At the r2SCAN meta-GGA level, Fe impurity in Mo1 Si2 [I4/mmm] (chemical potentials bounded by the elemental phases or spontaneous vacancy formation, competing compounds not considered) (remark: this method missed its lab check; may not be converged with the cell's size; this route is in doubt) shows an activation energy for Mo-vacancy-mediated diffusion at equilibrium under Mo-rich conditions, referenced to the most stable site of 10.81 eV and an activation energy for Mo-vacancy-mediated diffusion at equilibrium under Si-rich conditions, referenced to the most stable site of 8.81 eV.
According to PBEsol on r2SCAN geometries, Pt impurity in Mo3 Si1 [Pm-3n] (chemical potentials bounded by the elemental phases or spontaneous vacancy formation, competing compounds not considered) (remark: the same calculation in r2SCAN missed its lab check; this route is in doubt) has an activation energy for Mo-vacancy-mediated diffusion at equilibrium under Mo-rich conditions, referenced to the most stable site of 5.90 eV and an activation energy for Mo-vacancy-mediated diffusion at equilibrium under Si-rich conditions, referenced to the most stable site of 3.61 eV.
According to RPBE on r2SCAN geometries, Li impurity in C1 Mo2 [Pbcn] (chemical potentials bounded by the elemental phases or spontaneous vacancy formation, competing compounds not considered) (remark: the same calculation in r2SCAN missed its lab check) has an activation energy for Mo-vacancy-mediated diffusion at equilibrium under Mo-rich conditions, referenced to the most stable site of 4.99 eV and an activation energy for Mo-vacancy-mediated diffusion at equilibrium under C-rich conditions, referenced to the most stable site of 4.72 eV.
At the PBEsol on r2SCAN geometries level, K impurity in Mo1 N1 [Pnma] (chemical potentials bounded by the elemental phases or spontaneous vacancy formation, competing compounds not considered) (remark: the same calculation in r2SCAN missed its lab check; the perfect host can distort, which makes this less sure; this route is in doubt) shows an activation energy for Mo-vacancy-mediated diffusion at equilibrium under Mo-rich conditions, referenced to the most stable site of 3.59 eV and an activation energy for Mo-vacancy-mediated diffusion at equilibrium under N-rich conditions, referenced to the most stable site of 2.52 eV.
According to r2SCAN meta-GGA, dissolved Cr in MoC [P-6m2] (rich limits set by the pure elements or spontaneous vacancies, ignoring other compounds) (remark: this method missed its lab check) has an activation energy for Mo-vacancy-mediated diffusion at equilibrium under Mo-rich conditions, referenced to the most stable site of 8.87 eV and an activation energy for Mo-vacancy-mediated diffusion at equilibrium under C-rich conditions, referenced to the most stable site of 8.45 eV.